compound & space group & method & result \\
\hline
Pd3Si & #12 & DFT-r2SCAN & free-carrier plasma energy without interband screening 2.40 eV; lowest principal unscreened plasma frequency 2.20 eV; quasi-static Q_LSPR (−ε1/ε2) at 633 nm 0.21; solar-weighted absorptance of an optically thick sample 39 %; T_vis of a 10 nm film 21 %; hyperbolic bandwidth 0.00 eV \\
NbPd7 & I4/mmm & DFT-r2SCAN & free-carrier plasma energy without interband screening 3.81 eV; lowest principal unscreened plasma frequency 3.68 eV; lowest plasmon frequency 8.51 eV; quasi-static Q_LSPR (−ε1/ε2) at 633 nm 0.33; solar-weighted absorptance of an optically thick sample 33 %; T_vis of a 10 nm film 15 % \\
Ba2Pd6AgGe & #12 & DFT-r2SCAN & free-carrier plasma energy without interband screening 3.20 eV; lowest principal unscreened plasma frequency 2.71 eV; solar-weighted absorptance of an optically thick sample 49 %; T_vis of a 10 nm film 25 %; hyperbolic bandwidth 0.00 eV; mean imaginary dielectric constant ε₂ due to interband transitions at wavelengths of 800 to 2500 nm 19 \\
Cu5Au7 & #12 & DFT-r2SCAN & free-carrier plasma energy without interband screening 7.42 eV; lowest principal unscreened plasma frequency 7.09 eV; quasi-static Q_LSPR (−ε1/ε2) at 633 nm 1.2; solar-weighted absorptance of an optically thick sample 22 %; T_vis of a 10 nm film 40 %; hyperbolic bandwidth 0.00 eV \\